r2SCAN ΔSCF on r2SCAN+rVV10 geometries run on clean amorphous HfO2 surface, C atom (in C2H5O; bonded to 2 H, O and C) of reacted EtOH (split into C2H5O (on Hf) and H (on O)), θ = 0.84 nm⁻² (remark: its lab check passed, but had no case like this; one small patch, and a learned potential made the glass; other products may be lower) finished: core-level C 1s binding energy (from the vacuum level of the adsorbate-free surface, calibrated to one measured line) = 291.64 eV
BEEF-vdW on rev-vdW-DF2 geometries run on H-passivated Ge(111) surface with one H per top-layer Ge, ordered monolayer of the alkene C12H7F17 (Ge-H* + R-CH=CH2 → Ge-CH2CH2R*, R = 1H,1H,2H,2H-perfluorodecyl) (remark: this kind of calculation missed its lab check) finished: packing density with the lowest energy per molecule (out of 2.41, 2.89 and 3.61) = 2.89 molecules/nm²
r2SCAN+rVV10 run on Pbcn-phase Hf0.5Zr0.5O2, epitaxial constraint: polar phase (011), biaxial strain +3%, orientation of lowest energy for this phase, 1 SQS, Hf16Zr16O64 finished: mean Bader charge of Hf = 2.74 e, mean Bader charge of Zr = 2.71 e, mean Bader charge of O = -1.36 e
rev-vdW-DF2 run on atomic H adsorbed on Si-terminated Mo3Si(110) precovered with 3.7 PF3 per nm², 1.35 nm² cell (remark: this method missed its lab check on clean surfaces) finished: formation energy (against H2(g)) = -0.16 eV, change in adsorption energy from the clean surface (positive if weaker) = -0.07 eV
r2SCAN run on amorphous Ga-Zn-O with Ga:Zn = 1:2, 11 O atoms (those within 4 Å of the defect) at an O vacancy holding one H (charge +1; as H on metal; the missing O was bonded to 4 Zn; nearest metals Zn at 1.7 Å, Zn at 1.9 Å, Zn at 2.1 Å, Zn at 2.4 Å and Zn at 3.4 Å) (remark: not checked against measurements; a learned potential made the glass; without the cell's charged background, about 0.2 eV higher per unit of positive charge) finished: mean initial-state O 1s binding-energy shift (relative to the same atoms without the defect) = 0.11 eV
optB88-vdW on rev-vdW-DF2 geometries run on bare α-Al2O3(1-102), ordered monolayer of the amine C8H19N (R-NH2 → RNH2*, R = octyl) (remark: this kind of calculation missed its lab check) finished: packing density with the lowest energy per molecule (out of 2.74 and 4.11) = 4.11 molecules/nm²
harmonic transition-state theory on RPBE//rev-vdW-DF2 run on reaction Ru(acac)3* → Ru(CH3C(O)CHC(CH2)O)(acac)2* + H* on Ru(0001) precovered with 23.9 B per nm², 1.59 nm² cell, acac: acetylacetonate (remark: the surface itself rearranges; the layer rearranges into a lower form than its reference; the search may have missed a lower arrangement of the layer; may be too fast, as any rise to the separated fragments isn't counted; the reactant is unbound in this method, so this means little) finished: log10 of the forward rate constant in s⁻¹ (200 °C) = -0.5, log10 of the forward rate constant in s⁻¹ (300 °C) = 1.9, log10 of the forward rate constant in s⁻¹ (400 °C) = 3.5
r2SCAN run on substitutional Mg on the Al site at the Σ3 (111)[1-10] symmetric tilt grain boundary of CsCl-type RhAl, most stable site, solute coverage of 1 atom per 0.61 nm² finished: shortest Mg-Rh distance from the solute = 2.61 Å, shortest Mg-Al distance from the solute = 2.85 Å, Voronoi volume of the Mg solute = 13.8 Å³
PBEsol run on anatase TiO2 with 1 Sc for Ti and 1 Sb for Ti in 16 formula units, lowest arrangement found, stress-free, space group Pm, the ideal anatase cell's axes a ≤ b, single domain at 0 K and fixed strain (remark: the same calculation in r2SCAN+rVV10 missed its lab check; the cell is polar, so this may be a frozen ferroelectric's response) finished: permittivity between fields of ±1 MV/cm (along a) = 68.2, polarization induced by 1 MV/cm (along a) = 5.95 μC/cm², energy density stored at 1 MV/cm (along a) = 2.75 J/cm³
HSE06-D3(BJ)//r2SCAN+rVV10 run on MgCl2(10-14), reaction Mg* + PF3(g) → Mg(PF3)* at a top Mg atom (originally bonded to 5 Cl), lateral cell area of 1.56 nm² (remark: not checked against measurements) finished: reaction energy of the ligand's uptake = -0.44 eV
LAK on r2SCAN geometries run on amorphous In-Zn-O with In:Zn = 2:1, In atom (bonded to 6 O; 3.00 Å from the defect) at an O vacancy holding two H (charge +2; as one H on metal and a hydroxyl; the missing O was bonded to 4 In; nearest metals In at 1.9 Å, In at 2.0 Å, In at 2.4 Å, In at 2.6 Å and In at 3.3 Å) (remark: such values missed their lab check, which had only other elements; a learned potential made the glass; includes a lasting rearrangement of the glass) finished: quadrupole coupling C_Q of ¹¹⁵In = 211 MHz
DD-r2SCAN run on 3C-SiC [F-43m], interstitial C, net spin 1 μB at charge +1 and 2 μB at charge 0 (remark: a lower electronic state was found; the spin is unsure; such values missed their lab check) finished: emission width at 0 K (hole capture at charge 0) = 0.46 eV
harmonic transition-state theory on RPBE//rev-vdW-DF2 run on reaction Pt(CH3)3(Cp)* → Pt(CH3)2(Cp)* + CH3* on Si-terminated PtSi(011) (axes b < a < c) precovered with 3.8 N(CH3)2 per nm², simulation cell of 1.58 nm² in the surface plane (remark: may be too fast, as any rise to the separated fragments isn't counted; the reactant is unbound in this method, so this means little) finished: log10 of the forward rate constant in s⁻¹ (200 °C) = -3.8, log10 of the forward rate constant in s⁻¹ (300 °C) = -1.0, log10 of the forward rate constant in s⁻¹ (400 °C) = 0.9
ωB97X-D3(BJ) run on the reactant complex of the gas-phase silylation CuI + SiHCl3 → Cu(SiCl3) + HI, singlet finished: Cu-I distance (bond that the reaction breaks) = 2.37 Å, Cu-I Mayer bond order (bond that the reaction breaks) = 1.05, H-Si distance (bond that the reaction breaks) = 1.46 Å, H-Si Mayer bond order (bond that the reaction breaks) = 0.95, Cu-Si distance (bond that the reaction forms) = 2.96 Å, Cu-Si Mayer bond order (bond that the reaction forms) = 0.07
LAK on r2SCAN geometries run on amorphous In-Ga-Zn oxide (In:Ga:Zn = 10:1:1), In atom (bonded to 5 O; 3.73 Å from the defect) at an O vacancy with one H 3.1 Å away (charge -1; as H on metal; the missing O was bonded to 4 In; the metals nearest to the vacant site are In at 1.7 Å, In at 1.9 Å, In at 2.2 Å, In at 3.1 Å and In at 3.7 Å) (remark: such values missed their lab check, which had only other elements; a learned potential made the glass; it may ionize in a larger cell; metals trap two of the electrons, and in HSE06 such forms are almost never as stable as charge +1) finished: quadrupole coupling C_Q of ¹¹⁵In = -98 MHz
LAK on r2SCAN geometries run on amorphous In-Ga-Zn oxide (In:Ga:Zn = 3:2:1), In atom (bonded to 5 O; 3.83 Å from the defect) at an O vacancy holding one H (charge -1; as H on metal; the missing O was bonded to 1 In, 1 Ga and 2 Zn; nearest metals Ga at 1.8 Å, Zn at 2.1 Å, In at 2.4 Å, Zn at 2.7 Å and Ga at 3.2 Å) (remark: such values missed their lab check, which had only other elements; a learned potential made the glass; it may ionize in a larger cell; metals trap two of the electrons, and in HSE06 such forms are almost never as stable as charge +1; the sign means little, as η is near 1) finished: quadrupole coupling C_Q of ¹¹⁵In = 266 MHz
harmonic transition-state theory on rev-vdW-DF2 run on the reaction NH3* → NH2* + H* on Mo(321) precovered with 9.0 CO per nm², 1.11 nm² cell (remark: this method missed its lab check on clean surfaces' barriers; the layer has a lower arrangement that the search missed; the search may have missed a lower arrangement of the layer; any barrier to entering the layer is left out) finished: log10 of the reaction probability per collision from the gas (300 °C, if the layer doesn't block it) = -1.2
r2SCAN with semicore states run on amorphous Ga-Zn oxide (Ga:Zn = 1:1), O atom (bonded to 3 Ga at 1.86 to 1.89 Å), defect-free, quenched sample 6 (remark: such values missed their lab check; a learned potential made the glass) finished: quadrupole coupling C_Q of ¹⁷O = 6.00 MHz
r2SCAN run on Pt-site vacancy on the Si-terminated (110) surface of I4/mmm Pt2Si, lowest-energy termination, no surface reconstruction (remark: not checked against measurements; may not be converged with the cell's size) finished: Vineyard attempt frequency (across [-110]) = 13 THz, magnitude of the saddle's imaginary frequency (across [-110]) = 1.1 THz
HSE06 run on aluminium nitride (AlN), (C_{N} + Mg_{Al}) complex, charge -1, spin 1/2, about C3v symmetry, nucleus: Al with 4 N at 1.88 to 1.90 Å, 4.25 Å from the atom with the most spin, mean of 6 alike (remark: the isotropic part lacks core polarization) finished: isotropic ²⁷Al hyperfine coupling a = 0.76 MHz, axial ²⁷Al hyperfine coupling b (A∥ = a + 2b) = 0.42 MHz
r2SCAN run on B on Si's site with added H near the interface of pseudomorphic Si0.75Ge0.25 on Si(001), depth in Si0.75Ge0.25 = 0.7 Å, relative to interface 1 (remark: one site in one model; a metastable level in HSE06; the passivant doesn't stay bonded at the defect; the same calculation in HSE06 missed its lab check) finished: transition level above valence band of Si0.75Ge0.25 (-1/-2) = 0.28 eV
PBEsol with a finer k-mesh on r2SCAN+rVV10 geometries run on a shorted capacitor of polar (Pca21) Hf0.5Zr0.5O2 (111) between Ru(0001) electrodes, 6 cation planes thick, ordered alloy, hcp Ru strained to fit the film, abrupt single-domain model, polarization counted from cubic fluorite, polarized from bottom to top, with one O vacancy just under cation plane 6 from the bottom (by its place in the cubic fluorite), on a site that is fourfold in the bulk, one per 45 Å², neutral cell (remark: not checked against measurements; the vacancy moved to another sort of site, and these values are for that one) finished: vacancy formation energy (relative to O2 at 0 K, uncorrected) = 3.79 eV
HSE06 run on an O vacancy with 2 Al in place of 2 Hf beside it near the interface of amorphous HfO2 on amorphous In2O3, 2.0 Å into the amorphous HfO2 from interface 1 (remark: one site in one model; a lower state of another sort isn't counted; a lower structure may be missing; the defect moves or rebonds away from this site; a hybrid's energy for a metal is a doubtful reference; not checked against measurements) finished: passivation reaction energy (negative if exothermic) exchanging atoms with fcc Al and hcp Hf (Fermi level at mid-gap of amorphous In2O3) = 6.39 eV
r2SCAN run on zinc telluride (ZnTe) [F-43m], cleavage along the (100) plane, interlayer spacing 1.53 Å at the cut, Zn termination on one face and Te on the other finished: rigid separation energy (at a rigid opening of 0.15 Å) = 0.040 J/m², rigid separation energy (at a rigid opening of 0.3 Å) = 0.148 J/m², rigid separation energy (at a rigid opening of 0.45 Å) = 0.309 J/m², rigid separation energy (at a rigid opening of 0.6 Å) = 0.508 J/m², rigid separation energy (at a rigid opening of 0.8 Å) = 0.811 J/m², rigid separation energy (at a rigid opening of 0.97 Å) = 1.083 J/m²
r2SCAN with semicore states run on amorphous In-Ga-Zn oxide (In:Ga:Zn = 4:1:1), O atom (bonded to 3 In and 1 Zn at 2.04 to 2.38 Å), defect-free, quenched sample 6 (remark: such values missed their lab check; a learned potential made the glass) finished: quadrupole coupling C_Q of ¹⁷O = -1.55 MHz
r2SCAN on r2SCAN+rVV10 geometries run on bare W(110) surface, surface W atom (bonded to 10 W, and to 2 C of the adsorbate; 0.1 Å above the adsorbate-free surface's top heavy atom) beside intact adsorbed Ru(EtCp)2, θ = 0.88 nm⁻² (remark: partly dissociated, with a bond stretched by over 18%) finished: Bader charge of W (ground state) = 0.31 e
harmonic transition-state theory on RPBE//rev-vdW-DF2 run on loss of one H atom from adsorbed CH2CHCCH to the surface, forming CH2CHCC* and H*, on Al-terminated Ni2Al3(10-11) finished: log10 of the forward rate constant in s⁻¹ (200 °C) = -2.5, log10 of the forward rate constant in s⁻¹ (300 °C) = 0.4, log10 of the forward rate constant in s⁻¹ (400 °C) = 2.3, log10 of the backward rate constant in s⁻¹ (300 °C, per site at unit coverages) = 2.8, log10 of the reaction probability per collision from the gas (300 °C) = 0.0
ωB97M-V//ωB97X-D3(BJ) run on gaseous Ru(CH3O)2F3 (remark: a ground state's spin is unsure) finished: energy of the quartet relative to the doublet = 5.0 kJ/mol
r2SCAN ΔSCF run on cubic BAs [F-43m], As on B's site next to Be on B's site, charge -1, atom: As with 3 B at 2.05 to 2.06 Å and 1 Be at 2.13 Å, 2.1 Å from the defect (remark: such values missed their lab check; one k-point can split like atoms by about 0.3 eV) finished: core-level As 3d binding-energy shift (relative to the perfect crystal) = -0.93 eV, initial-state part of the As 3d shift (relative to the perfect crystal) = -0.96 eV, final-state (screening) part of the As 3d shift (relative to the perfect crystal) = 0.03 eV
HISS run on Si on Hf's site near the interface of HfO2 on Si(001), 6.2 Å into the amorphous HfO2 from interface 2, the lower (001) face of Si against HfO2, at a site bonded to 6 O (remark: one site in one model; shallow levels aren't counted; includes a wider rearrangement of the stack) finished: stable charge across the gap of Si = 0.00 e
scalar-relativistic CCSD(T) run on cobalt–antimony neutral-atom pair in isolation, lowest electronic state found, head-on collision, vs. center-of-mass energy (remark: not checked against measurements) finished: distance of closest approach (at 3 eV) = 1.789 Å, distance of closest approach (at 10 eV) = 1.590 Å, distance of closest approach (at 30 eV) = 1.368 Å
LC-ωPBE-D3(BJ)/SMD//B3LYP-D4 run on Zr–O bond cleavage in Zr(OH)3-OZr(OH)3 (a cluster model of ZrO2) by OH⁻ in aqueous solution, extra explicit H2O: 4, etchant: 1 mol/L, reaction type: hydrolysis (remark: this method missed its lab check; includes the metal's uptake of water; the metal may hold too few waters; forms with a further bridge, which can be much lower, were left out) finished: Gibbs energy of the reactant complex relative to the separated reactants (25 °C) = -117.1 kJ/mol, Gibbs energy of the transition state relative to the separated reactants (Zr-O breaks, 25 °C) = -72.0 kJ/mol, Gibbs energy of the product complex relative to the separated reactants (25 °C) = -101.7 kJ/mol